{"compound": "C24H19NO5S", "space_group": "P1, triclinic", "method": "r2SCAN+rVV10", "electron DOS effective mass [m0]": 7.5, "Nc at room temperature [cm^-3]": 5.2e+20, "energy difference between the first and second conduction bands [eV]": 0.09, "valence-band hole effective mass [m0]": 13, "valence band DOS mass [m0]": 10, "valence-band effective DOS at room temperature [cm^-3]": 8.2e+20}
{"compound": "BaSm2CoO5", "space_group": "Immm, orthorhombic", "method": "r2SCAN+U", "electron DOS effective mass [m0]": 0.84, "Nc at room temperature [cm^-3]": 1.9e+19, "CB1–CB2 separation within the CBM spin channel [eV]": 0.67, "valence-band hole effective mass [m0]": 5.2, "valence band DOS mass [m0]": 7.6, "valence-band effective DOS at room temperature [cm^-3]": 5.3e+20}
{"compound": "C38H38O2", "space_group": "P-1, triclinic", "method": "r2SCAN+rVV10", "electron DOS effective mass [m0]": 4.1, "Nc at room temperature [cm^-3]": 2.1e+20, "energy difference between the first and second conduction bands [eV]": 0.80, "valence-band hole effective mass [m0]": 2.9, "valence band DOS mass [m0]": 3.5, "valence-band effective DOS at room temperature [cm^-3]": 1.6e+20}
{"compound": "Sn3MoF9", "space_group": "Cc, monoclinic", "method": "r2SCAN+U", "electron DOS effective mass [m0]": 2.8, "Nc at room temperature [cm^-3]": 1.2e+20, "CB1–CB2 separation within the CBM spin channel [eV]": 0.00, "spin splitting between the conduction band edges [eV]": 0.00, "valence-band hole effective mass [m0]": 10, "valence band DOS mass [m0]": 6.8}
{"compound": "RbKCdBr4", "space_group": "P2_1/m, monoclinic", "method": "r2SCAN+rVV10", "electron DOS effective mass [m0]": 0.43, "Nc at room temperature [cm^-3]": 7.1e+18, "energy difference between the first and second conduction bands [eV]": 0.98, "valence-band hole effective mass [m0]": 1.2, "valence band DOS mass [m0]": 3.6, "valence-band effective DOS at room temperature [cm^-3]": 1.7e+20}
{"compound": "Hg3Tl2S2", "space_group": "Cmmm", "method": "r2SCAN+rVV10", "electron DOS effective mass [m0]": 1.2, "Nc at room temperature [cm^-3]": 3.2e+19, "energy difference between the first and second conduction bands [eV]": 0.68, "valence-band hole effective mass [m0]": 0.44, "valence band DOS mass [m0]": 1.3, "valence-band effective DOS at room temperature [cm^-3]": 3.7e+19}
{"compound": "AgCl2F2", "space_group": "P4/mbm, tetragonal", "method": "r2SCAN+rVV10", "electron DOS effective mass [m0]": 4.3, "Nc at room temperature [cm^-3]": 2.3e+20, "CB1–CB2 separation within the CBM spin channel [eV]": 1.61, "valence-band hole effective mass [m0]": 1.1, "valence band DOS mass [m0]": 7.1, "valence-band effective DOS at room temperature [cm^-3]": 4.8e+20}
{"compound": "MgCoSn2V3(PO4)6", "space_group": "P1", "method": "r2SCAN+U", "electron DOS effective mass [m0]": 12, "Nc at room temperature [cm^-3]": 1e+21, "CB1–CB2 separation within the CBM spin channel [eV]": 0.11, "spin splitting between the conduction band edges [eV]": 1.00, "valence-band hole effective mass [m0]": 37, "valence band DOS mass [m0]": 11}
{"compound": "Cs2LiAsS4", "space_group": "Cmc2_1, orthorhombic", "method": "r2SCAN+rVV10", "electron DOS effective mass [m0]": 2.9, "Nc at room temperature [cm^-3]": 1.2e+20, "energy difference between the first and second conduction bands [eV]": 0.00, "valence-band hole effective mass [m0]": 1.4, "valence band DOS mass [m0]": 2.7, "valence-band effective DOS at room temperature [cm^-3]": 1.1e+20}
{"compound": "KSmTe2", "space_group": "R-3m, rhombohedral", "method": "r2SCAN+rVV10", "electron DOS effective mass [m0]": 1.3, "Nc at room temperature [cm^-3]": 3.7e+19, "energy difference between the first and second conduction bands [eV]": 2.03, "valence-band hole effective mass [m0]": 0.52, "valence band DOS mass [m0]": 1.0, "valence-band effective DOS at room temperature [cm^-3]": 2.5e+19}
{"compound": "Hg3In4Cl4", "space_group": "Amm2, orthorhombic", "method": "r2SCAN+rVV10", "electron DOS effective mass [m0]": 0.59, "Nc at room temperature [cm^-3]": 1.1e+19, "energy difference between the first and second conduction bands [eV]": 0.60, "valence-band hole effective mass [m0]": 0.67, "valence band DOS mass [m0]": 1.7, "valence-band effective DOS at room temperature [cm^-3]": 5.5e+19}
{"compound": "K2NaBP2", "space_group": "C2/m, monoclinic", "method": "r2SCAN+rVV10", "electron DOS effective mass [m0]": 2.7, "Nc at room temperature [cm^-3]": 1.1e+20, "energy difference between the first and second conduction bands [eV]": 0.21, "valence-band hole effective mass [m0]": 1.8, "valence band DOS mass [m0]": 2.5, "valence-band effective DOS at room temperature [cm^-3]": 9.9e+19}
{"compound": "KBr2Cl", "space_group": "Cm, monoclinic", "method": "r2SCAN+rVV10", "electron DOS effective mass [m0]": 3.3, "Nc at room temperature [cm^-3]": 1.5e+20, "energy difference between the first and second conduction bands [eV]": 3.48, "valence-band hole effective mass [m0]": 2.5, "valence band DOS mass [m0]": 3.0, "valence-band effective DOS at room temperature [cm^-3]": 1.3e+20}
{"compound": "Sr3Si2P4", "space_group": "C2/c, monoclinic", "method": "r2SCAN+rVV10", "electron DOS effective mass [m0]": 0.60, "Nc at room temperature [cm^-3]": 1.2e+19, "energy difference between the first and second conduction bands [eV]": 1.06, "valence-band hole effective mass [m0]": 1.5, "valence band DOS mass [m0]": 2.7, "valence-band effective DOS at room temperature [cm^-3]": 1.1e+20}
{"compound": "CmP5", "space_group": "P2_1/m, monoclinic", "method": "DFT-r2SCAN", "electron DOS effective mass [m0]": 1.1, "Nc at room temperature [cm^-3]": 2.9e+19, "CB1–CB2 separation within the CBM spin channel [eV]": 0.63, "valence-band hole effective mass [m0]": 0.99, "valence band DOS mass [m0]": 1.6, "valence-band effective DOS at room temperature [cm^-3]": 4.9e+19}
{"compound": "ZnIrF6", "space_group": "R-3, rhombohedral", "method": "DFT-r2SCAN", "electron DOS effective mass [m0]": 17, "Nc at room temperature [cm^-3]": 1.7e+21, "CB1–CB2 separation within the CBM spin channel [eV]": 2.45, "spin splitting between the conduction band edges [eV]": 2.22, "valence-band hole effective mass [m0]": 9.8, "valence band DOS mass [m0]": 18}
{"compound": "Ba8AgAs5", "space_group": "I-4, tetragonal", "method": "r2SCAN+rVV10", "electron DOS effective mass [m0]": 6.2, "Nc at room temperature [cm^-3]": 3.8e+20, "energy difference between the first and second conduction bands [eV]": 0.04, "valence-band hole effective mass [m0]": 2.5, "valence band DOS mass [m0]": 8.2, "valence-band effective DOS at room temperature [cm^-3]": 5.9e+20}
{"compound": "Cs2GdScS4", "space_group": "P-3m1, trigonal", "method": "r2SCAN+rVV10", "electron DOS effective mass [m0]": 1.3, "Nc at room temperature [cm^-3]": 3.8e+19, "CB1–CB2 separation within the CBM spin channel [eV]": 0.01, "valence-band hole effective mass [m0]": 2.0, "valence band DOS mass [m0]": 5.4, "valence-band effective DOS at room temperature [cm^-3]": 3.2e+20}
{"compound": "β-As2Te3", "experimental value": "As2Te3 (monoclinic, P21/c): hole mass = 0.5 m_e (density-of-states)", "method": "r2SCAN+rVV10", "electron DOS effective mass [m0]": 0.26, "Nc at room temperature [cm^-3]": 3.4e+18, "energy difference between the first and second conduction bands [eV]": 0.29, "valence-band hole effective mass [m0]": 0.25, "valence band DOS mass [m0]": 1.0, "valence-band effective DOS at room temperature [cm^-3]": 2.5e+19}
{"compound": "Li2CdSiO4", "space_group": "Pmn2_1, orthorhombic", "method": "DFT-r2SCAN", "electron DOS effective mass [m0]": 0.43, "Nc at room temperature [cm^-3]": 7.2e+18, "energy difference between the first and second conduction bands [eV]": 2.20, "valence-band hole effective mass [m0]": 2.6, "valence band DOS mass [m0]": 6.8, "valence-band effective DOS at room temperature [cm^-3]": 4.4e+20}
{"compound": "Ca2TbUO6", "space_group": "R3", "method": "r2SCAN+U", "electron DOS effective mass [m0]": 8.2, "Nc at room temperature [cm^-3]": 5.9e+20, "CB1–CB2 separation within the CBM spin channel [eV]": 0.00, "spin splitting between the conduction band edges [eV]": 0.21, "valence band DOS mass [m0]": 38, "valence-band effective DOS at room temperature [cm^-3]": 5.9e+21}
{"compound": "RbSnPS4", "space_group": "P2_1/m, monoclinic", "method": "r2SCAN+rVV10", "electron DOS effective mass [m0]": 1.1, "Nc at room temperature [cm^-3]": 2.8e+19, "energy difference between the first and second conduction bands [eV]": 0.00, "valence-band hole effective mass [m0]": 1.1, "valence band DOS mass [m0]": 2.4, "valence-band effective DOS at room temperature [cm^-3]": 9.5e+19}
{"compound": "TlThSe2Cl", "space_group": "P2_1/m, monoclinic", "method": "r2SCAN+rVV10", "electron DOS effective mass [m0]": 2.8, "Nc at room temperature [cm^-3]": 1.2e+20, "energy difference between the first and second conduction bands [eV]": 0.16, "valence-band hole effective mass [m0]": 0.77, "valence band DOS mass [m0]": 1.5, "valence-band effective DOS at room temperature [cm^-3]": 4.4e+19}
{"compound": "K2TlAsCl6", "space_group": "R3, rhombohedral", "method": "r2SCAN+rVV10", "electron DOS effective mass [m0]": 1.8, "Nc at room temperature [cm^-3]": 6.3e+19, "energy difference between the first and second conduction bands [eV]": 0.00, "valence-band hole effective mass [m0]": 0.38, "valence band DOS mass [m0]": 0.36, "valence-band effective DOS at room temperature [cm^-3]": 5.5e+18}
{"compound": "C16H14N4O5", "space_group": "P-1, triclinic", "method": "r2SCAN+rVV10", "electron DOS effective mass [m0]": 3.4, "Nc at room temperature [cm^-3]": 1.6e+20, "energy difference between the first and second conduction bands [eV]": 0.03, "valence-band hole effective mass [m0]": 4.0, "valence band DOS mass [m0]": 4.0, "valence-band effective DOS at room temperature [cm^-3]": 2e+20}
{"compound": "Rb2CoO3", "space_group": "Cmce, orthorhombic", "method": "r2SCAN+U", "electron DOS effective mass [m0]": 17, "Nc at room temperature [cm^-3]": 1.8e+21, "CB1–CB2 separation within the CBM spin channel [eV]": 0.00, "valence-band hole effective mass [m0]": 42, "valence band DOS mass [m0]": 24, "valence-band effective DOS at room temperature [cm^-3]": 2.9e+21}
{"compound": "tetragonal Rb2TeI6", "method": "r2SCAN+rVV10", "electron DOS effective mass [m0]": 1.3, "Nc at room temperature [cm^-3]": 3.6e+19, "energy difference between the first and second conduction bands [eV]": 0.00, "valence-band hole effective mass [m0]": 0.93, "valence band DOS mass [m0]": 2.3, "valence-band effective DOS at room temperature [cm^-3]": 8.5e+19}
{"compound": "KCeZnTe3", "space_group": "Cmcm, orthorhombic", "method": "r2SCAN+rVV10", "electron DOS effective mass [m0]": 19, "Nc at room temperature [cm^-3]": 2e+21, "CB1–CB2 separation within the CBM spin channel [eV]": 0.00, "valence band DOS mass [m0]": 29, "valence-band effective DOS at room temperature [cm^-3]": 4e+21, "spacing between the uppermost valence band and the next one of like spin [eV]": 0.00}
{"compound": "brannerite-type CuV2O6", "space_group": "C2/m, monoclinic", "method": "DFT-r2SCAN", "electron DOS effective mass [m0]": 22, "Nc at room temperature [cm^-3]": 2.6e+21, "CB1–CB2 separation within the CBM spin channel [eV]": 1.09, "valence-band hole effective mass [m0]": 6.8, "valence band DOS mass [m0]": 6.6, "valence-band effective DOS at room temperature [cm^-3]": 4.2e+20}
{"compound": "Sr3YRhO6", "space_group": "R-3c, rhombohedral", "method": "DFT-r2SCAN", "electron DOS effective mass [m0]": 13, "Nc at room temperature [cm^-3]": 1.2e+21, "energy difference between the first and second conduction bands [eV]": 0.00, "valence-band hole effective mass [m0]": 5.4, "valence band DOS mass [m0]": 10, "valence-band effective DOS at room temperature [cm^-3]": 8.3e+20}
{"compound": "Ni2O(BO3)", "space_group": "Pnma, orthorhombic", "method": "r2SCAN+U", "electron DOS effective mass [m0]": 8.1, "Nc at room temperature [cm^-3]": 5.8e+20, "CB1–CB2 separation within the CBM spin channel [eV]": 0.00, "valence-band hole effective mass [m0]": 4.8, "valence band DOS mass [m0]": 10, "valence-band effective DOS at room temperature [cm^-3]": 8.5e+20}
{"compound": "CsPbHoBr6", "space_group": "P312", "method": "r2SCAN+rVV10", "electron DOS effective mass [m0]": 2.1, "Nc at room temperature [cm^-3]": 7.6e+19, "energy difference between the first and second conduction bands [eV]": 0.15, "valence-band hole effective mass [m0]": 5.4, "valence band DOS mass [m0]": 5.7, "valence-band effective DOS at room temperature [cm^-3]": 3.4e+20}